formula & space group & theory & result & expt. \\
\hline
Li$_2$SnSe$_2$Cl$_2$ & R$\bar{3}$m & DFT-r2SCAN & density 3.54 g/cm³; cohesive energy 3.34 eV/atom & - \\
Ta2V4O9 & P-3c1 & r²SCAN+U & density 7.08 g/cm³; energy above competing phases 45 meV/atom & - \\
scandium pyrogermanate & P4$_3$2$_1$2 & r²SCAN+rVV10 & density 4.57 g/cm³; energy above competing phases 43 meV/atom; cohesive energy 6.12 eV/atom & - \\
cadmium diphosphide & I4$_1$22 & DFT-r2SCAN & density 4.30 g/cm³; energy above competing phases 20 meV/atom; cohesive energy 2.80 eV/atom & CdP2 (α, Pna21): density 4.18 g/cm³ (single crystal, X-ray) \\
Ni$_6$GeO$_8$ & Fm$\bar{3}$m & r²SCAN+U+rVV10 & density 6.38 g/cm³; energy above competing phases 14 meV/atom & - \\
Ca6Ta7N14 & R-3 & DFT-PBEsol & density 8.63 g/cm³; states at Fermi level 0.27 per eV per atom & - \\
Mg4Sn3GeN8 & Pm & r²SCAN+rVV10 & density 5.01 g/cm³; energy above competing phases 20 meV/atom; cohesive energy 4.35 eV/atom & - \\
KSnBi & P63mc & DFT-r2SCAN & density 5.24 g/cm³; cohesive energy 2.48 eV/atom & - \\
HfTaCo & P4/mbm & DFT-r2SCAN & density 14.19 g/cm³; energy above competing phases 136 meV/atom; cohesive energy 6.49 eV/atom; states at Fermi level 0.99 per eV per atom & - \\
Sc$_{10}$Ti$_4$N$_{15}$ & C2/m & DFT-r2SCAN & density 4.40 g/cm³; energy above competing phases 31 meV/atom; cohesive energy 6.53 eV/atom; states at Fermi level 0.10 per eV per atom & - \\
MgNiSc6O12 & R-3 & DFT-r2SCAN & density 4.01 g/cm³; energy above competing phases 15 meV/atom; cohesive energy 6.55 eV/atom & - \\
Cs$_2$MgSn & P6$_3$/mmc & r²SCAN+rVV10 & density 3.84 g/cm³; energy above competing phases 73 meV/atom; cohesive energy 1.91 eV/atom & - \\
MgRu & P4/mmm & DFT-r2SCAN & density 6.63 g/cm³; cohesive energy 3.84 eV/atom; states at Fermi level 0.617 per eV per atom & - \\
Sr$_2$NiTiO$_5$ & P4/mmm & r²SCAN+rVV10 & density 5.43 g/cm³; energy above competing phases 29 meV/atom; cohesive energy 6.00 eV/atom & - \\
HfZrN2 & R-3m & DFT-r2SCAN & density 10.43 g/cm³; energy above competing phases 21 meV/atom; states at Fermi level 0.16 per eV per atom & - \\
PtSi$_2$As$_2$ & P2$_1$/c & r²SCAN+rVV10 & density 7.32 g/cm³; cohesive energy 4.64 eV/atom; states at Fermi level 0.28 per eV per atom & - \\
SeS & P4/nmm & r²SCAN+rVV10 & density 3.74 g/cm³; cohesive energy 2.68 eV/atom; states at Fermi level 0.329 per eV per atom & SeS (phase not stated): density 3.056 g/cm³ (273 K) \\
Li5Mg2Cu4Ge4 & F-43m & r²SCAN+rVV10 & density 4.97 g/cm³; energy above competing phases 26 meV/atom; cohesive energy 3.24 eV/atom; states at Fermi level 0.22 per eV per atom & - \\
ScTi4C4O & P4/nmm & DFT-r2SCAN & density 4.78 g/cm³; energy above competing phases 14 meV/atom; cohesive energy 7.06 eV/atom; states at Fermi level 0.24 per eV per atom & - \\
Ga$_{10}$WO$_{15}$Se$_2$ & Pm & HSE06+D3 & density 6.65 g/cm³; energy above competing phases 33 meV/atom & - \\
GeSiAs & R-3m & r²SCAN+D4 & density 4.28 g/cm³; energy above competing phases 64 meV/atom & - \\
vanadium carbide & P6$_3$/mmc & r²SCAN+rVV10 & density 5.85 g/cm³; energy above competing phases 65 meV/atom; cohesive energy 6.88 eV/atom; states at Fermi level 0.44 per eV per atom & VC (NaCl type, Fm-3m): density 5.8 g/cm³ (X-ray density), cohesive energy 7.315 eV per atom \\
Be$_4$MoO$_7$ & P6$_3$mc & DFT-r2SCAN & density 3.72 g/cm³; energy above competing phases 58 meV/atom; cohesive energy 6.01 eV/atom & - \\
Re$_2$IrAl$_2$ & I4/mmm & DFT-PBEsol & density 14.92 g/cm³; energy above competing phases -2 meV/atom; states at Fermi level 0.37 per eV per atom & - \\